Simulation summary

[r2SCAN+rVV10] CsLuZn₃Se₅ in R3m: ΔE_f = -1.25 eV/atom